Within DFT-r2SCAN, Ag₄CuPd in C2/m, No. 12 is found to have a stiffness matrix element C46 of -17.1 GPa.

Cu₆GeZn₂ in P1̄, No. 2 was studied in DFT-r2SCAN, where its stiffness matrix element C11 equals 217 GPa, its stiffness matrix element C12 equals 119 GPa, its stiffness matrix element C13 equals 90.7 GPa, its stiffness matrix element C22 equals 212 GPa, its stiffness matrix element C23 equals 87.6 GPa and its stiffness matrix element C33 equals 232 GPa.

SnAs in I4mm was studied in r2SCAN+rVV10, where its stiffness matrix element C11 equals 154 GPa, its stiffness matrix element C12 equals 55.2 GPa, its stiffness matrix element C13 equals 23.8 GPa, its stiffness matrix element C33 equals 77.8 GPa, its stiffness matrix element C44 equals 20.6 GPa and its stiffness matrix element C66 equals 66.2 GPa.

MgGaAl14 in Amm2 was studied in DFT-r2SCAN, where its stiffness matrix element C44 equals 34.9 GPa, its stiffness matrix element C55 equals 17.5 GPa and its stiffness matrix element C66 equals 18.3 GPa.

Ca₂N₃W in P1̄, No. 2 was studied in DFT-r2SCAN, where its stiffness matrix element C11 equals 131 GPa, its stiffness matrix element C12 equals 70.2 GPa, its stiffness matrix element C13 equals 53.4 GPa, its stiffness matrix element C22 equals 198 GPa, its stiffness matrix element C23 equals 71.3 GPa and its stiffness matrix element C33 equals 144 GPa.

Within r2SCAN+rVV10, AuC₃NH₅Cl in P2₁/m, No. 11 is found to have a stiffness matrix element C11 of 15.7 GPa, a stiffness matrix element C12 of 7.3 GPa, a stiffness matrix element C13 of 14.6 GPa, a stiffness matrix element C22 of 22.9 GPa, a stiffness matrix element C23 of 5.7 GPa and a stiffness matrix element C33 of 28.2 GPa.

Within DFT-r2SCAN, orthorhombic vanadium hemicarbide is found to have a stiffness matrix element C11 of 436 GPa, a stiffness matrix element C12 of 196 GPa, a stiffness matrix element C13 of 132 GPa, a stiffness matrix element C22 of 392 GPa, a stiffness matrix element C23 of 210 GPa and a stiffness matrix element C33 of 435 GPa.

Within r2SCAN+U, MnNiO₇V₂ in C2, No. 5 is found to have a stiffness matrix element C44 of 48.0 GPa, a stiffness matrix element C55 of 44.1 GPa, a stiffness matrix element C66 of 31.8 GPa, a stiffness matrix element C15 of 16.2 GPa, a stiffness matrix element C25 of 9.9 GPa and a stiffness matrix element C35 of 1.8 GPa.

Within r2SCAN+U, FeO₆V₂ in C2/m, No. 12 is found to have a stiffness matrix element C11 of 125 GPa, a stiffness matrix element C12 of 76.0 GPa, a stiffness matrix element C13 of 28.8 GPa, a stiffness matrix element C22 of 227 GPa, a stiffness matrix element C23 of 65.4 GPa and a stiffness matrix element C33 of 89.2 GPa.

Within r2SCAN+U, F₆KMnRb in F4̄3m, No. 216 is found to have a stiffness matrix element C11 of 34.3 GPa, a stiffness matrix element C12 of 15.5 GPa and a stiffness matrix element C44 of 10.5 GPa.

Ga₈Ir₂Mn in C2/m, No. 12 was studied in DFT-r2SCAN, where its stiffness matrix element C11 equals 154 GPa, its stiffness matrix element C12 equals 55.7 GPa, its stiffness matrix element C13 equals 59.6 GPa, its stiffness matrix element C22 equals 226 GPa, its stiffness matrix element C23 equals -3.6 GPa and its stiffness matrix element C33 equals 226 GPa.

BaBi₂Ni₂ in C2/m, No. 12 was studied in DFT-r2SCAN, where its stiffness matrix element C46 equals 5.8 GPa.

Within DFT-r2SCAN, AlDyPt in Pnma, No. 62 is found to have a stiffness matrix element C11 of 172 GPa, a stiffness matrix element C12 of 90.5 GPa, a stiffness matrix element C13 of 97.5 GPa, a stiffness matrix element C22 of 194 GPa, a stiffness matrix element C23 of 97.9 GPa and a stiffness matrix element C33 of 177 GPa.

Within DFT-r2SCAN, NbMoPt6 in Pmm2 is found to have a stiffness matrix element C44 of 119 GPa, a stiffness matrix element C55 of 84.7 GPa and a stiffness matrix element C66 of 59.0 GPa.

Within DFT-r2SCAN, TiPdSi in Pnma is found to have a stiffness matrix element C11 of 269 GPa, a stiffness matrix element C12 of 136 GPa, a stiffness matrix element C13 of 106 GPa, a stiffness matrix element C22 of 262 GPa, a stiffness matrix element C23 of 134 GPa and a stiffness matrix element C33 of 332 GPa.

Within DFT-r2SCAN, C₅Ti₈ in R3̄m, No. 166 is found to have a stiffness matrix element C11 of 385 GPa, a stiffness matrix element C12 of 97.2 GPa, a stiffness matrix element C13 of 84.2 GPa, a stiffness matrix element C33 of 326 GPa, a stiffness matrix element C44 of 103 GPa and a stiffness matrix element C14 of 14.2 GPa.

Within DFT-r2SCAN, YZr₂ in Cmcm, No. 63 is found to have a stiffness matrix element C11 of 124 GPa, a stiffness matrix element C12 of 48.8 GPa, a stiffness matrix element C13 of 40.2 GPa, a stiffness matrix element C22 of 94.3 GPa, a stiffness matrix element C23 of 47.7 GPa and a stiffness matrix element C33 of 135 GPa.

Within DFT-r2SCAN, Ag₄Al₇Ba₃ in C2/m, No. 12 is found to have a stiffness matrix element C44 of 33.7 GPa, a stiffness matrix element C55 of 13.1 GPa, a stiffness matrix element C66 of 29.8 GPa, a stiffness matrix element C15 of 10.0 GPa, a stiffness matrix element C25 of 3.9 GPa and a stiffness matrix element C35 of -2.5 GPa.

LiGdP4O12 in C2/c was studied in DFT-r2SCAN, where its stiffness matrix element C46 equals -0.1 GPa.

Within r2SCAN+U+rVV10, FeMgMn₅O₁₂ in P1, No. 1 is found to have a stiffness matrix element C24 of 0.2 GPa, a stiffness matrix element C25 of 4.4 GPa, a stiffness matrix element C26 of 1.7 GPa, a stiffness matrix element C34 of -0.3 GPa, a stiffness matrix element C35 of -0.1 GPa and a stiffness matrix element C36 of 0.3 GPa.

Within DFT-r2SCAN, GaAl(PO4)2 in C2 is found to have a stiffness matrix element C44 of 48.1 GPa, a stiffness matrix element C55 of 46.8 GPa, a stiffness matrix element C66 of 21.5 GPa, a stiffness matrix element C15 of 0.2 GPa, a stiffness matrix element C25 of 1.2 GPa and a stiffness matrix element C35 of -1.1 GPa.

Within DFT-r2SCAN, Al₂La₈Pd in C2/m, No. 12 is found to have a stiffness matrix element C44 of 22.8 GPa, a stiffness matrix element C55 of 9.7 GPa, a stiffness matrix element C66 of 21.5 GPa, a stiffness matrix element C15 of -4.0 GPa, a stiffness matrix element C25 of 3.1 GPa and a stiffness matrix element C35 of -6.4 GPa.

Hf₅N₄Zr in C2/m, No. 12 was studied in DFT-r2SCAN, where its stiffness matrix element C44 equals 110 GPa, its stiffness matrix element C55 equals 88.5 GPa, its stiffness matrix element C66 equals 133 GPa, its stiffness matrix element C15 equals -24.6 GPa, its stiffness matrix element C25 equals 14.9 GPa and its stiffness matrix element C35 equals 24.9 GPa.

Within r2SCAN+U, CaF₄Mn in C2/c, No. 15 is found to have a stiffness matrix element C46 of -1.4 GPa.